Calculated properties

With PET-OMAD-S (machine-learned potential), we obtain for Al$_{3}$SbTe$_{2}$ [I4/mmm, tetragonal] a formation energy per atom of -0.17 eV per atom. Calculations on W$_{4}$RuRhAg$_{2}$ [P4/mmm, tetragonal] (1 + 1 superlattice) with r²SCAN yield a mean atomic volume of 15.4 Å3/atom. Calculations on Ba₂Ca₂SeSTe₂ [P1̄] (superlattice with 2/2 periodicity) with PET-OMAD-S (machine-learned potential) yield a formation energy per atom of -1.86 eV per atom. With PET-OMat-S (machine-learned potential), we obtain for CoPd$_{2}$InSb [P-6m2, hexagonal] a mean atomic volume of 17.8 Å3/atom. Calculations on V$_{2}$MnAl [P4$_{2}$/mmc, tetragonal] with r²SCAN yield a computed bandgap of 0.00 eV. Calculations on Al$_{2}$SeSBrCl [Pm, monoclinic] (2 + 2 superlattice) with HSE06+D3 yield a mean atomic volume of 26.1 Å3/atom. Calculations on SiGeO4 [P21] (2 + 2 superlattice) with HSE (remark: doubtful) yield a hole conductivity effective mass (directional harmonic mean) of 2.346 m_0. Calculations on CuInSeS [I2$_{1}$2$_{1}$2$_{1}$, orthorhombic] (1 + 1 superlattice) with r²SCAN yield a crystal density of 5.262 g cm⁻³, a ⟨d$_{NN}$⟩ of 2.386 angstrom, an a-axis lattice constant of 5.653 angstrom, a b lattice parameter of 5.662 angstrom, a lattice constant c of 11.41 angstrom and a mean bond length at the Se site for 4-fold coordination of 2.524 angstrom. Calculations on Cs$_{2}$Al$_{2}$BiAsH$_{2}$ [P3m1, trigonal] (2 + 2 superlattice) with LDA yield a formation energy per atom of -0.41 eV per atom. With HSE06+D3, we obtain for a sheet of Po2Bi2S (two layers, parallel, Po over Bi) a conduction band minimum below the vacuum level of 4.29 eV. Calculations on YNiPtB$_{2}$C [Cmmm, orthorhombic] (2 + 2 superlattice) with MACE-MPA-0 (machine-learned potential) yield a mean atomic volume of 12.0 Å3/atom. Calculations on TiCrMn [I4mm, tetragonal] with HSE yield a stiffness matrix element C33 of 396.7 GPa, a stiffness matrix element C44 of 118.8 GPa, a highest zone-center phonon frequency of the computed cell of 400.9 cm-1, a Poisson's ratio from the Hill-averaged bulk and shear moduli of 0.267, a longitudinal wave speed c$_{L}$ in a polycrystal of 7.510 km s⁻¹ and a transverse sound velocity v$_{t}$ of the polycrystalline aggregate of 4.235 km s⁻¹.